Computed values

V₅Pd₇ (space group C2/m), (100) face, 12.2 Å slab; DFT (LDA) (remark: doubtful: it includes the strain energy of another functional's geometry); surface energy: 2.7 J/m²